[PBEsol] Si(001)-(2×1) slab with the remaining surface sites passivated by hydrogen, band of the scissor of SiH2 bonded to two Si (one mode per cell) at the reacting site before the step Cl* + H* → HCl(g) (with one atom from each of two neighbouring top atoms that aren't dimerised (SiH-Cl and SiH-H); each site atom also has an outer H), computational cell 2.4 nm² in area (remark: not checked against measurements): infrared intensity (per cell, field normal to the surface) = 14 km/mol